First-principles data

A Mn substitutional on Ga complexed with a Si substitutional on Ga in wurtzite GaN [P6₃mc] (charge 0, Cs symmetry, local vibrational mode: the highest of 8, mainly a stretch of N-Si) was studied in DFT (r2SCAN), where its modal KE fraction (N neighbour, 1.74 Å from defect Si) equals 0.70, its KE(defect Si)/KE(mode) equals 0.23 and its vibration angle of the defect's Si atom with respect to the c-axis equals 6 degrees.